Simulation summary

initially bare Ru(10-10), after adsorbing 4.4 N per nm², reaction NH3(g) → N(surface) + 3/2 H2(g), 0.92 nm² cell
functional: rev-vdW-DF2//r2SCAN+rVV10
remark: r2SCAN+rVV10 missed its lab check; r2SCAN+rVV10's magnetism here may be an artefact
ΔE_r averaged over coverage from 0 to this value: 0.05 eV